DFT results

We ran r²SCAN on BaGa2GeTe5 [I-4] and found that its volume is 39.0 Å³ per atom.
We ran r²SCAN on Al3Ge3Ni [R-3m] and found that its volume is 19.1 Å³ per atom.